DFT results

HSEsol gives ordered Hf0.5Zr0.5SSe (space group P-3m1, no. 164) a calculated band gap of 0.64 eV.